Simulation summary

At the HSE level, the ordered Mg₀.₄Hg₀.₂Zn₀.₄Te (100) surface (space group Imm2) (4.4 Å thick film) shows a surface energy γ of 0.21 J/m2. At the GGA-PBEsol level, the Ga₄In₂As₃Sb₃ (10-10) surface (space group P31m) (6.4 Å thick film) shows a surface energy γ of 0.52 J/m2. According to GGA-PBEsol, the (001) surface of Ni8Sn2Sb (space group Immm) (10.9 Å film) has a surface energy γ of 2.06 J/m2. At the SevenNet-0 (machine-learned potential) level, the thallium gallium diselenide (100) surface (space group I4/mcm) (8.0 Å thick film) shows a surface energy γ of 0.09 J/m2. At the PET-OMat-S (machine-learned potential) level, the MoTa₃ (100) surface (space group Pmma) (9.2 Å thick film) shows a surface energy γ of 2.40 J/m2. At the EAM (force field) level, the (110) surface of Au3Ag2 (space group P4/m) (13.5 Å film) shows a surface energy γ of 1.12 J/m2. According to LDA, the Cd₂BaCs₂O₄ (010) surface (space group C2/m) (5.9 Å thick film) has a surface energy γ of 0.71 J/m2. At the r2SCAN+D3(BJ) level, the (11-20) surface of MgCd4S3Se2 (space group R3m) (4.2 Å film) shows a surface energy γ of 0.48 J/m2. According to r2SCAN+SOC, the Rh₂YB₂C (100) surface (space group I4/mmm) (9.4 Å thick film) (remark: doubtful: it includes the strain energy of another functional's geometry) has a surface energy γ of 2.01 J/m2. According to rMS-RPBEl, the AlZn₂Ca₄ (0001) surface (space group R-3m) (8.4 Å thick film) (remark: doubtful: it includes the strain energy of another functional's geometry) has a surface energy γ of 0.37 J/m2. According to HSE, the InTlF₃ (100) surface (space group I4/mmm) (6.5 Å thick film) has a surface energy γ of 0.26 J/m2. At the HSE level, the Ba₄PBiO (100) surface (space group I4mm) (7.7 Å thick film) (remark: doubtful: it includes the strain energy of another functional's geometry) shows a surface energy γ of 0.57 J/m2. At the HSE level, the Zn₂RhIr₂Y₃Mg (010) surface (space group Amm2) (12.3 Å thick film) (remark: doubtful: it includes the strain energy of another functional's geometry) shows a surface energy γ of 1.42 J/m2. According to r²SCAN, the Al₄NiRh₂Ru (110) surface (space group P4mm) (6.3 Å thick film) has a surface energy γ of 2.11 J/m2. At the MACE-MPA-0 (machine-learned potential) level, the La₄SrTe₅ (100) surface (space group I4/mmm) (6.8 Å thick film) shows a surface energy γ of 0.63 J/m2. According to HISS, the Al₄RhY₂Ge₂ (101) surface (space group I4/mmm) (8.1 Å thick film) (remark: doubtful: it includes the strain energy of another functional's geometry) has a surface energy γ of 1.52 J/m2. At the GGA-PBEsol level, the PtFe₃ (0001) surface (space group P6₃/mmc) (19.2 Å thick film) shows a surface energy γ of 2.18 J/m2. At the Stillinger-Weber (force field) level, the (010) surface of CdHg2Te3 (space group Cc) (20.7 Å film) shows a surface energy γ of 0.51 J/m2. At the LDA level, the (11-20) surface of Ta2NbWC2 (space group P3m1) (4.6 Å film) (remark: doubtful: it includes the strain energy of another functional's geometry) shows a surface energy γ of 3.83 J/m2. According to PBEsol+D3(BJ), the LaBaS₂F (100) surface (space group P4/nmm) (4.2 Å thick film) has a surface energy γ of 0.91 J/m2. At the PET-OMAD-S (machine-learned potential) level, the Mo₃W₄ (110) surface (space group C2/m) (4.3 Å thick film) shows a surface energy γ of 3.43 J/m2. At the MS-PBEl level, the NiCa₆Sb₂ (10-10) surface (space group P-62m) (14.2 Å thick film) (remark: doubtful: it includes the strain energy of another functional's geometry) shows a surface energy γ of 0.50 J/m2. According to HSE12, the NiTa₂Ge (100) surface (space group P2₁/m) (9.6 Å thick film) (remark: doubtful: it includes the strain energy of another functional's geometry) has a surface energy γ of 2.66 J/m2. At the HSE level, the Sn₆Ni₄Ca (001) surface (space group I-42m) (9.4 Å thick film) (remark: doubtful: it includes the strain energy of another functional's geometry) shows a surface energy γ of 0.59 J/m2.